* Au<sub>2</sub>CuVTe<sub>4</sub> (P-42m): GGA-PBEsol c<sub>44</sub> 16.63 GPa, highest Γ-point phonon frequency of the simulation cell 261.3 cm⁻¹, VRH Poisson's ratio 0.278, longitudinal wave velocity of the polycrystalline aggregate 2.619 km/s, shear sound speed (polycrystalline) 1.453 km/s, Θ<sub>D</sub> (elastic) 159.7 K
* LuCu<sub>4</sub>In (F-43m), under biaxial strain of +1.2% in the (001) plane: PET-MAD-S 1.6 (machine-learned potential) lowest ω<sub>opt</sub>(Γ) (< 0 if imaginary) 117.1 cm⁻¹